- LiBa2AuAs2 in P-6m2: N12 formation energy -0.80 eV per atom
- monoclinic Nb2Hf3C4 in C2/m, monoclinic: MS-B86bl density of states within about 0.2 eV of the Fermi level 0.282 states/eV per atom
- cubic NiMn2Cr in Fm-3m, cubic: PBEsol (remark: doubtful; without LO-TO splitting) highest zone-center phonon frequency 259 cm⁻¹
- tetragonal Tl2PdIr2FeTi2 in P-4m2, tetragonal: HSE06 volume 15.7 Å³ per atom